Computed values

According to binary-encounter-Bethe (BEB) theory on Hartree-Fock orbitals with an ωB97M-V threshold, gaseous AlCl(OH)2 (name: chlorodihydroxoaluminium) (remark: not checked against measurements) has a Maxwellian-averaged ionization rate coefficient at an electron temperature of 2 eV of 8.7e-17 m³/s, a Maxwellian-averaged ionization rate coefficient at an electron temperature of 3 eV of 1e-15 m³/s, a Maxwellian-averaged ionization rate coefficient at an electron temperature of 5 eV of 8.5e-15 m³/s and a Maxwellian-averaged ionization rate coefficient at an electron temperature of 10 eV of 5.2e-14 m³/s.

According to HISS, a Cu interstitial (Cu$_{i}$) in α-quartz silicon(IV) oxide (space group P3$_{2}$21) (net spin 1 μB at charge +2 and 0 μB at charge +1, in a metastable form at charge +1) (remark: such values missed their lab check) has a structural relaxation energy of the q = +2 state from the atomic positions of the q = +1 state of 1.32 eV and a structural relaxation energy of the q = +1 state from the atomic positions of the q = +2 state of 1.40 eV.

According to HSE06 ΔSCF on r2SCAN geometries, an O atom (neighbours Ga at 1.85 Å (which has 4 O), In at 2.06 Å (5 O), In at 2.14 Å (6 O)) in InGaZnO$_{4}$ (amorphous, quench rate = 270 K/ps) (defect-free, quenched sample 5) (remark: not checked against measurements; a learned potential made the glass) has an O 1s core-level shift (CLS) from the mean O binding energy in the pristine film of 0.01 eV.

According to HSE06 on r2SCAN+rVV10 geometries, polar orthorhombic (Pca21) HfO2 (clamped to the polar phase's (011) plane at 0% biaxial strain, in its own lowest orientation) (remark: not checked against measurements) has a highest occupied level relative to that of the polar Pca2_1 film, aligned at the anions of 0.00 eV and an anion-aligned conduction band edge, with the polar Pca21 film's conduction band edge as zero of 0.00 eV.